Calculated properties

Compound  Case  Functional  Remark  Result
hydrogenated amorphous silicon carbide (SiC:H) with 42% H (modelled as Si40C44H60)  reaction Si-Si + H2S → Si-SH + H-Si of one molecule with one Si-Si bond, at one 2.31 Å bond picked as typical, with the attacked Si bonded to 1 H, 2 C and 1 Si, and the leaving Si to 2 C and 2 Si at angles of 103°, 113° and 114° to the bond, with the molecule beside it, before it reacts  r²SCAN+rVV10  the glass is a bond-switching model  attacked silicon to leaving silicon distance 2.31 Å; internuclear distance r between the attacked silicon and the sulfur of the attacking molecule 3.65 Å; distance of the transferred hydrogen atom from the molecule's sulfur atom 1.34 Å; internuclear distance r from the migrating H to the leaving-group Si 3.92 Å
amorphous Si40O70 cell representing SiOₓ at x = 1.75  reaction Si-Si + HBr → Si-Br + H-Si of one molecule with one Si-Si bond, at one 2.32 Å bond picked for a low transition state, with the attacked Si bonded to 3 O and 1 Si, and the leaving Si to 3 O and 1 Si at angles of 104°, 114° and 115° to the bond, in the product  r²SCAN+rVV10  the glass is a bond-switching model; other bonds change too  attacked silicon to leaving silicon distance 3.10 Å; internuclear distance r between the attacked silicon and the bromine of the attacking molecule 2.41 Å; distance of the transferred hydrogen atom from the molecule's bromine atom 2.53 Å; internuclear distance r from the migrating H to the leaving-group Si 1.48 Å